With HSEsol, we obtain for the (100) surface of CuTa2O6 (Imm2) (11.3 Å film) a computed band-gap energy of 2.85 eV. In experiments on bulk CuTa2O6 (phase not stated), the band gap is 2.4 eV (approximate). Calculations on Cu$_{2}$RhSe$_{4}$ (P2/m, no. 10) with r2SCAN+D3(BJ)-ATM yield a computed band-gap energy of 0.00 eV.